DFT (r2SCAN) gives SiGe (F-43m) with Zn on 3.12% of the Si sites (7.3×10²⁰ cm⁻³) (ordered alloy, periodic array of neutral dopants, at the undoped r2SCAN lattice, no spin-orbit coupling) (remark: not checked against measurements) a L-valley energy relative to the conduction band minimum in the undoped host of 0.421 eV and a change with doping in the height of the L valley above the conduction band edge of 0.013 eV. r2SCAN on HSE06 geometries gives Mg on Ti's site next to a vacancy of O in rutile TiO2 (space group P42/mnm) (charge -1, spin 1/2, about C1 symmetry, nucleus: Ti with 6 O at 1.92 to 2.00 Å, 3.58 Å from the atom with the most spin, mean of 2 alike) (remark: not checked against measurements) a C_Q(⁴⁷Ti) of -13.7 MHz. HSE06 on r2SCAN geometries predicts that an O atom (bonded to 2 Ga and 1 Zn; 2.72 Å from the defect) at an O vacancy holding one H (charge +1; as H on metal; the missing O was bonded to 3 Ga; nearest metals Ga at 1.7 Å, Ga at 2.1 Å, Ga at 3.0 Å, Ga at 3.0 Å and Zn at 3.1 Å) in non-crystalline Ga-Zn oxide of metal composition Ga:Zn = 2:1 (remark: such values missed their lab check; a learned potential made the glass) has a C_Q(¹⁷O) of 4.58 MHz. rev-vdW-DF2//r2SCAN+rVV10 gives the reaction AlCH3(g) → AlCH3* (adsorption of a growth species) on H-covered (0001) surface of InN (3/4 ML H, 1.30 nm² supercell) (remark: not checked against measurements) an adsorption energy E_ads (negative if bound) of -2.77 eV. LAK on r2SCAN geometries predicts that an O atom (bonded to 1 Ga and 3 Zn; 3.33 Å from the defect) at interstitial H (charge +1; as a hydroxyl; nearest metals Ga at 2.5 Å, Zn at 2.6 Å, Zn at 2.9 Å, Zn at 2.9 Å and Zn at 3.0 Å) in non-crystalline Ga-Zn oxide of metal composition Ga:Zn = 1:5 (remark: such values missed their lab check; a learned potential made the glass) has a C_Q(¹⁷O) of 2.49 MHz. r2SCAN molecular dynamics gives one impact of a neutral 15 eV Ar atom on rearranged amorphous Si3N4 with F and NH (normally incident, offset 0.1 Å from the centre of the widest interatomic gap at the top, straight-line path 0.24 Å from the H 1.7 Å below the top and 0.37 Å from the N 2.5 Å below the top, T_s = 0 K, at maximum projectile force) (remark: the total energy wasn't well conserved; one trajectory, not a mean; a learned potential made the glass) a projectile kinetic energy of 6.09 eV. LAK on r2SCAN geometries predicts that an In atom (bonded to 6 O at 2.08 to 2.28 Å) in amorphous In-Ga-Zn oxide (In:Ga:Zn = 2:3:1) (defect-free, quenched sample 3) (remark: such values missed their lab check, which had only other elements; a learned potential made the glass) has a quadrupole coupling constant C_Q of ¹¹⁵In of 230 MHz. rev-vdW-DF2 gives SiH3SiH2SiH2 on the Si-terminated IrSi(011) surface (axes b < a < c) with a precoverage of 5.1 F per nm² (surface cell area 1.57 nm²) a d_min(Si–Ir), adsorbate Si to surface Ir of 2.35 Å, a d_min(H–Ir), adsorbate H to surface Ir of 1.63 Å, a max. Si-H bond length (adsorbate) of 1.86 Å and a Si–Si bond distance in the adsorbate of 2.36 Å.